MnCrO4 [#29] was studied in r2SCANh, where its energy of formation equals -2.0 eV per atom.